Calculated properties

1. RbPSe3 in P3121: HSE06 with spin-orbit coupling HSE06 Rashba fraction of the VBM spin texture 0.00 %